Simulation summary

* Ir6MnSc5 (Immm): r²SCAN avg. Bader charge (Sc) 1.63 e, avg. Bader charge (Mn) 0.89 e, avg. Bader charge (Ir) -1.50 e
* LiInI4O12 (P-1): r2SCAN+rVV10 avg. Bader charge (Li) 0.92 e, avg. Bader charge (In) 2.07 e, avg. Bader charge (I) 2.73 e, avg. Bader charge (O) -1.16 e
* SnAu2P2 (Cmcm): r²SCAN avg. Bader charge (Au) -0.31 e, avg. Bader charge (Sn) 0.49 e, avg. Bader charge (P) 0.07 e
* PuLa3O6 (R-3): r2SCAN+U avg. Bader charge (La) 2.10 e, avg. Bader charge (Pu) 2.06 e, avg. Bader charge (O) -1.39 e
* Al4GaAg3 (Pmn21): r²SCAN avg. Bader charge (Ag) -0.96 e, avg. Bader charge (Ga) -0.24 e, avg. Bader charge (Al) 0.78 e
* Au5PtMg6 (Immm): r²SCAN avg. Bader charge (Mg) 1.62 e, avg. Bader charge (Pt) -1.98 e, avg. Bader charge (Au) -1.55 e
* MnZnP2O7 (P-1): r2SCAN+U avg. Bader charge (Zn) 1.48 e, avg. Bader charge (Mn) 1.61 e, avg. Bader charge (P) 3.90 e, avg. Bader charge (O) -1.55 e
* Ba2SiTe4 (P21/m): r2SCAN+rVV10 avg. Bader charge (Ba) 1.44 e, avg. Bader charge (Si) 0.97 e, avg. Bader charge (Te) -0.96 e
* Sc4Ga2Al5 (P2/m): r²SCAN avg. Bader charge (Sc) 1.36 e, avg. Bader charge (Ga) -1.39 e, avg. Bader charge (Al) -0.53 e
* NbGaO4 (I-4): r2SCAN+rVV10 avg. Bader charge (Ga) 2.04 e, avg. Bader charge (Nb) 2.80 e, avg. Bader charge (O) -1.21 e
* IrNiYLa (Amm2): r²SCAN avg. Bader charge (La) 1.27 e, avg. Bader charge (Y) 1.61 e, avg. Bader charge (Ni) -1.02 e, avg. Bader charge (Ir) -1.86 e
* KH2C10O8S4 (P-1): r²SCAN avg. Bader charge (K) 0.91 e, avg. Bader charge (H) 0.66 e, avg. Bader charge (C) 0.59 e, avg. Bader charge (O) -1.25 e, avg. Bader charge (S) 0.47 e
* AuPbF4 (P-1): r2SCAN+rVV10 avg. Bader charge (Pb) 1.65 e, avg. Bader charge (Au) 1.06 e, avg. Bader charge (F) -0.68 e
* TlCuHgCl5 (C2/c): r2SCAN+U+rVV10 avg. Bader charge (Tl) 0.79 e, avg. Bader charge (Cu) 0.99 e, avg. Bader charge (Hg) 0.97 e, avg. Bader charge (Cl) -0.55 e
* Mg(BF4)F (C2/c): r²SCAN avg. Bader charge (Mg) 1.81 e, avg. Bader charge (B) 2.53 e, avg. Bader charge (F) -0.87 e
* SrMnIrO6 (P312): r2SCAN+U avg. Bader charge (Sr) 1.71 e, avg. Bader charge (Mn) 2.02 e, avg. Bader charge (Ir) 2.27 e, avg. Bader charge (O) -1.00 e
* TiCaO3 (R-3): r²SCAN avg. Bader charge (Ca) 1.59 e, avg. Bader charge (Ti) 2.32 e, avg. Bader charge (O) -1.30 e
* Pd2CeGe (Pnma): r²SCAN avg. Bader charge (Ce) 1.53 e, avg. Bader charge (Pd) -0.68 e, avg. Bader charge (Ge) -0.18 e
* RuCu4Zn5 (Pmmm): r²SCAN avg. Bader charge (Ru) -0.38 e, avg. Bader charge (Cu) -0.15 e, avg. Bader charge (Zn) 0.20 e
* Pt2CoRb2Se4 (C2/m): r2SCAN+rVV10 avg. Bader charge (Rb) 0.81 e, avg. Bader charge (Co) 0.53 e, avg. Bader charge (Pt) -0.13 e, avg. Bader charge (Se) -0.47 e
* Ac2B4O9 (P-1): r²SCAN avg. Bader charge (Ac) 2.37 e, avg. Bader charge (B) 2.43 e, avg. Bader charge (O) -1.61 e
* Al3Ni4Sc2 (Cmce): r²SCAN avg. Bader charge (Sc) 1.57 e, avg. Bader charge (Ni) -1.89 e, avg. Bader charge (Al) 1.47 e
* Zn4Ag2Zr3 (P-3m1): r²SCAN avg. Bader charge (Zr) 1.17 e, avg. Bader charge (Ag) -0.54 e, avg. Bader charge (Zn) -0.61 e
* Ti5Si2P (I4/mcm): r²SCAN avg. Bader charge (Ti) 1.06 e, avg. Bader charge (Si) -1.66 e, avg. Bader charge (P) -1.96 e
* CsHgSbTe3 (Cmc21): r2SCAN+rVV10 avg. Bader charge (Cs) 0.77 e, avg. Bader charge (Hg) 0.08 e, avg. Bader charge (Sb) 0.69 e, avg. Bader charge (Te) -0.52 e
* Ag2Cu3Pd6 (R-3m): r²SCAN avg. Bader charge (Pd) -0.15 e, avg. Bader charge (Cu) 0.23 e, avg. Bader charge (Ag) 0.11 e
* CuAu3Al2 (Imma): r²SCAN avg. Bader charge (Cu) 0.32 e, avg. Bader charge (Au) -1.38 e, avg. Bader charge (Al) 1.91 e
* Ca3Mg2Ni13 (R-3m): r²SCAN avg. Bader charge (Ca) 1.28 e, avg. Bader charge (Mg) 1.56 e, avg. Bader charge (Ni) -0.53 e
* Ru2Ba5O9Br2 (P63/mmc): r²SCAN avg. Bader charge (Ba) 1.60 e, avg. Bader charge (Ru) 2.04 e, avg. Bader charge (O) -1.16 e, avg. Bader charge (Br) -0.82 e
* MnHfSi (P4/nmm): r²SCAN avg. Bader charge (Hf) 1.42 e, avg. Bader charge (Mn) 0.10 e, avg. Bader charge (Si) -1.52 e
* TiZr2As2 (P4/mbm): r²SCAN avg. Bader charge (Zr) 1.27 e, avg. Bader charge (Ti) 0.90 e, avg. Bader charge (As) -1.72 e
* Ca9Sb3N2 (P-3m1): r2SCAN+rVV10 avg. Bader charge (Ca) 1.31 e, avg. Bader charge (Sb) -2.25 e, avg. Bader charge (N) -2.03 e